non-crystalline In-Ga oxide of metal composition In:Ga = 2:1, O atom (bonded to 1 In and 2 Ga; 2.58 Å from the defect) at an O vacancy holding one H (charge +1; as H on metal; the missing O was bonded to 2 In and 2 Ga; nearest metals In at 1.9 Å, Ga at 2.0 Å, In at 2.1 Å, Ga at 2.9 Å and Ga at 3.6 Å); LAK on r2SCAN geometries (remark: such values missed their lab check; a learned potential made the glass; includes a lasting rearrangement of the glass); ¹⁷O NMR quadrupolar coupling parameter C_Q 5.08 MHz
In-Ga-Zn oxide (amorphous, 1:3:2 metal atomic ratio), O atom (bonded to 2 Ga and 1 Zn; 3.05 Å from the defect) at interstitial H (charge +1; as a hydroxyl; nearest metals Ga at 2.4 Å, Ga at 2.5 Å, Ga at 2.5 Å, Zn at 2.6 Å and In at 3.1 Å); LAK on r2SCAN geometries (remark: such values missed their lab check; a learned potential made the glass); ¹⁷O NMR quadrupolar coupling parameter C_Q 5.31 MHz
In-Ga-Zn oxide (amorphous, 3:2:1 metal atomic ratio), O atom (bonded to 2 In and 1 Ga; 2.56 Å from the defect) at an O vacancy holding two H (charge 0; as two H on metals; the missing O was bonded to 2 In and 1 Ga; nearest metals Ga at 2.0 Å, In at 2.0 Å, In at 2.2 Å, Ga at 3.2 Å and Ga at 3.4 Å); r²SCAN (remark: such values missed their lab check; a learned potential made the glass); ¹⁷O NMR quadrupolar coupling parameter C_Q 4.54 MHz; EFG asymmetry parameter η 0.51
non-crystalline Ga-Zn oxide of metal composition Ga:Zn = 2:1, O atom (bonded to 2 Ga and 1 Zn; 3.03 Å from the defect) at interstitial H (charge +1; as a hydroxyl; nearest metals Ga at 2.3 Å, Zn at 2.4 Å, Ga at 2.5 Å, Ga at 2.5 Å and Zn at 2.6 Å); r²SCAN (remark: such values missed their lab check; a learned potential made the glass); ¹⁷O NMR quadrupolar coupling parameter C_Q 5.38 MHz; EFG asymmetry parameter η 0.31
non-crystalline Ga-Zn oxide of metal composition Ga:Zn = 1:5, O atom (bonded to 4 Zn at 1.96 to 2.12 Å), defect-free, quenched sample 4; HSE06 on r2SCAN geometries (remark: such values missed their lab check; a learned potential made the glass); ¹⁷O NMR quadrupolar coupling parameter C_Q 3.65 MHz
non-crystalline In-Ga oxide of metal composition In:Ga = 1:5, O atom (bonded to 4 Ga at 1.93 to 2.17 Å), defect-free, quenched sample 8; r²SCAN (remark: such values missed their lab check; a learned potential made the glass); ¹⁷O NMR quadrupolar coupling parameter C_Q -2.84 MHz; EFG asymmetry parameter η 0.23
glassy Ga₂O₃, O atom (bonded to 3 Ga; 2.66 Å from the defect) at an O vacancy (charge 0; the missing O was bonded to 4 Ga; nearest metals Ga at 1.2 Å, Ga at 1.7 Å, Ga at 2.2 Å, Ga at 2.5 Å and Ga at 3.5 Å); LAK on r2SCAN geometries (remark: such values missed their lab check; a learned potential made the glass); ¹⁷O NMR quadrupolar coupling parameter C_Q 5.64 MHz
In-Ga-Zn oxide (amorphous, 3:1:1 metal atomic ratio), O atom (bonded to 3 In and 1 Ga at 2.00 to 2.29 Å), defect-free, quenched sample 5; HSE06 on r2SCAN geometries (remark: such values missed their lab check; a learned potential made the glass); ¹⁷O NMR quadrupolar coupling parameter C_Q 1.90 MHz